Na2Rh2GaAs [P4mm] by r²SCAN => V/N 19.5 Å^3/atom
TiClF3 [I4/m] by r2SCAN+rVV10 => V/N 16.9 Å^3/atom